Ba7Bi3N2 in Cmmm; r2SCAN+rVV10; Fermi-level density of states 0.34 per eV per atom
C9H17B9FeO2 in P-1; r2SCAN+rVV10; closest H–C contact distance 1.08 Å; closest C–O contact distance 1.14 Å; closest H–B contact distance 1.19 Å; closest Fe–H contact distance 1.61 Å
Bi₂Sr₂O₅ in No. 62; r2SCAN shifted to the HSE06 gap; refractive index along the a axis at 589 nm 2.09; index of refraction along b at a wavelength of 589 nm 2.15; refractive index for 589 nm light polarised parallel to the c-axis 2.22
C₁₆H₂₀N₂O₂ in No. 1; HSE06; calculated direct gap Eg^dir 5.46 eV; calculated SOC-corrected band gap 5.44 eV
Ir₆Rh₅Fe in No. 71; r²SCAN; E_form -0.04 eV/atom
ZnAl₂Se₄O₁₂ in No. 7; r²SCAN; E_form -1.56 eV/atom
Cs6Cl5F in C2/m; r2SCAN+rVV10; m*_DOS (electrons) 0.42 m_0; conduction band effective density of states Nc at 300 K 6.7e+18 cm^-3; energy separation between the two lowest conduction bands 1.03 eV; hole mass 5.1 m_0; hole DOS mass mdh 15 m_0; hole effective density of states (Nv) at 300 K 1.5e+21 cm^-3
C₈H₁₀O₂ in No. 14; r2SCAN+rVV10; avg. Bader charge (C) 0.18 e; avg. Bader charge (H) 0.10 e; avg. Bader charge (O) -1.25 e
VTiMg₁₄O₁₆ in No. 123; r2SCAN+U; me* 0.38 m_0
Sn₃Ru₄Sc in No. 139; r²SCAN; principal EFG component Vzz at the Sc site -0.43 ×10²¹ V/m²; quadrupole asymmetry parameter for scandium 0.00; magnitude of the Sc quadrupole coupling constant 2.30 MHz; highest-frequency Sc NQR line 0.492 MHz; principal EFG component Vzz at the Ru site 0.90 ×10²¹ V/m²; quadrupole asymmetry parameter for ruthenium 0.07
Au₉AgCr₂ in No. 123; r²SCAN; resistivity–mean free path product along the worst axis 16.4 ×10⁻¹⁶ Ω m²; current spin polarization -12 %
Y2CuAu3 in P4mm; r²SCAN; avg. Bader charge (Y) 1.76 e; avg. Bader charge (Cu) -0.39 e; avg. Bader charge (Au) -1.04 e
Cu2InSeS2 in Cc; r²SCAN; average volume per atom 20.8 Å3/atom
FeBiBa₂S₅ in No. 62; r2SCAN+rVV10; shear elastic modulus 20.8 GPa; Young's modulus 52.3 GPa; Poisson coefficient 0.26; density 4.89 g/cm^3; bulk modulus B 34.3 GPa; universal elastic anisotropy index 1.1
Al₄Gd₂Sr₆O₁₅ in No. 5; r²SCAN; saturation magnetic polarisation Js 0.41 T
K₂MgMo₂O₈·2H₂O in No. 2; r²SCAN; dE_g/dP 21.4 meV/GPa; calculated volume deformation potential of the band gap aV -0.77 eV; calculated direct band gap deformation potential ∂Eg,dir/∂ln V -0.75 eV; bulk modulus B 36.1 GPa